We ran r2SCAN+rVV10 on the (010) surface of Cu$_{2}$CdGeS$_{3}$Se (Cm) (film 11.7 angstroms in thickness) and found that its surface energy σ is 0.77 J/m^2.

When the (10-10) surface of La3RhAl3Sn2 (P-62m) (19.3 Å film) is calculated with optPBE-vdW (remark: doubtful: it includes the strain energy of another functional's geometry), the surface energy σ is 0.89 J/m^2.

When the (100) surface of SrAg$_{2}$GaS$_{4}$ (I$\bar{4}$2m) (film 16.8 angstroms in thickness) is calculated with r²SCAN (remark: doubtful: the cells may differ in a second way, such as a distortion that only some of them made, so their differences needn't come from the stated change), the surface energy σ is 0.46 J/m^2.

When the (110) surface of W$_{3}$MoN$_{4}$ (Pmn2$_{1}$) (film 8.1 angstroms in thickness) is calculated with PET-OMat-S (machine-learned potential), the surface energy σ is 1.51 J/m^2.